Simulation summary

NbP2NCl12 (space group C2/c); r²SCAN + spin-orbit coupling; valence spin splitting 0.00 meV; valence spin splitting coefficient α 0.00 eV Å; conduction spin splitting 0.00 meV; conduction spin splitting coefficient α 0.00 eV Å
C16H48Si8 (space group P-1); r²SCAN + spin-orbit coupling; valence spin splitting 0.00 meV; valence spin splitting coefficient α 0.00 eV Å; conduction spin splitting 0.00 meV; conduction spin splitting coefficient α 0.00 eV Å
C26H29HgNO3 (space group P1); r²SCAN + spin-orbit coupling; valence spin splitting 0.00 meV; conduction spin splitting 0.00 meV; conduction spin splitting coefficient α 0.06 eV Å
NaGaH4 (sodium tetrahydrogallate) (space group Cmcm); r²SCAN + spin-orbit coupling; valence spin splitting 0.00 meV; valence spin splitting coefficient α 0.00 eV Å; conduction spin splitting 0.00 meV; conduction spin splitting coefficient α 0.00 eV Å
Mg2RhO5B (space group Pbam); r²SCAN + spin-orbit coupling; valence spin splitting 0.00 meV; valence spin splitting coefficient α 0.00 eV Å; conduction spin splitting 0.00 meV; conduction spin splitting coefficient α 0.00 eV Å
WHf2CaO8 (space group Cmmm); r²SCAN + spin-orbit coupling; valence spin splitting 0.00 meV; valence spin splitting coefficient α 0.00 eV Å; conduction spin splitting 0.00 meV; conduction spin splitting coefficient α 0.00 eV Å
Ba3As2 (barium arsenide) (space group R-3c); r²SCAN + spin-orbit coupling; valence spin splitting 0.00 meV; valence spin splitting coefficient α 0.00 eV Å; conduction spin splitting 0.00 meV; conduction spin splitting coefficient α 0.00 eV Å
Ba(ClO3)2 (barium chlorate) (space group Fdd2); r²SCAN + spin-orbit coupling; valence spin splitting 1 meV; conduction spin splitting 0.00 meV; conduction spin splitting coefficient α 0.08 eV Å
MoTe4Br (space group P-1); r²SCAN + spin-orbit coupling; valence spin splitting 0.00 meV; valence spin splitting coefficient α 0.00 eV Å; conduction spin splitting 0.00 meV; conduction spin splitting coefficient α 0.00 eV Å
SrTl2LiBr5 (space group Cmc2_1); r²SCAN + spin-orbit coupling; valence spin splitting 18 meV; valence spin splitting coefficient α 0.10 eV Å; conduction spin splitting 44 meV; conduction spin splitting coefficient α 0.39 eV Å
BeNa6S4 (space group P6_3mc); r²SCAN + spin-orbit coupling; valence spin splitting 0.00 meV; conduction spin splitting 0.00 meV
Na2Pt(BO3)2 (space group R-3); r²SCAN + spin-orbit coupling; valence spin splitting 0.00 meV; valence spin splitting coefficient α 0.00 eV Å; conduction spin splitting 0.00 meV; conduction spin splitting coefficient α 0.00 eV Å
C24H20Br2N2O4 (space group P-1); r²SCAN + spin-orbit coupling; valence spin splitting 0.00 meV; valence spin splitting coefficient α 0.00 eV Å; conduction spin splitting 0.00 meV; conduction spin splitting coefficient α 0.00 eV Å
NH4AsO2 (ammonium metaarsenite) (space group P2_1/c); r²SCAN + spin-orbit coupling; valence spin splitting 0.00 meV; valence spin splitting coefficient α 0.00 eV Å; conduction spin splitting 0.00 meV; conduction spin splitting coefficient α 0.00 eV Å
Li2PtH6 (space group Fm-3m); r²SCAN + spin-orbit coupling; valence spin splitting 0.00 meV; valence spin splitting coefficient α 0.00 eV Å; conduction spin splitting 0.00 meV; conduction spin splitting coefficient α 0.00 eV Å
C18H15N3O (space group P2_1); r²SCAN + spin-orbit coupling; valence spin splitting 0.00 meV; conduction spin splitting 0.00 meV